Calculated properties

Formula	Symmetry	Case	Theory	Remark	Surface energy [J/m^2]
hexagonal Ba1 Cu1 Sb1(11-24) surface	P63/mmc, no. 194	-	r²SCAN	-	0.63
tetragonal Be2 Mo1 Ta2(2 2 1) surface	P4/mbm, no. 127	-	r²SCAN	-	3.27
tetragonal Ge1 V1 Zr1(0 0 1) surface	I4/mmm, no. 139	-	r²SCAN	-	1.86
hexagonal Ag1 Ba1(0001) surface	P63/mmc, no. 194	-	r2SCAN+rVV10	-	0.29
orthorhombic Cd4 Se3 Te1(1 2 2) surface	Pmm2, no. 25	-	r²SCAN	-	0.33
cubic Co7 Pd24 Re1(1 1 1) surface	Pm-3m, no. 221	-	r²SCAN	-	1.60
MgNi2-type ZrFe2(10-10) surface	-	-	r²SCAN	-	2.40
Zr5Hg3	I4/mcm	(111) surface	r²SCAN	-	1.55
monoclinic Hg1 P1 Sb1 Sn3(0 0 1) surface	P21/m, no. 11	-	r2SCAN+rVV10	-	0.37
stibnite (Sb2S3)	-	(1 0 1) surface plane	r2SCAN+rVV10	-	0.29
AgIn4AlSe8	P-42m	(001) surface	r2SCAN+rVV10	may be polar	0.42
hexagonal Mn3 Si1 W2(20-23) surface	P63/mmc, no. 194	-	r²SCAN	-	2.92
tetragonal Ag2 Cu1 S4 Sb1(2 1 3) surface	I-42m, no. 121	-	r2SCAN+rVV10	-	0.50
monoclinic Ag1 F4 Li2(1 0 0) surface	P21/c, no. 14	-	r²SCAN	-	0.35
orthorhombic As1 Mg2 N3(0 0 1) surface	Cmc21, no. 36	-	r2SCAN+rVV10	may be polar	1.95
tetragonal In2 Ru1(1 1 1) surface	P4/mmm, no. 123	-	r²SCAN	-	1.18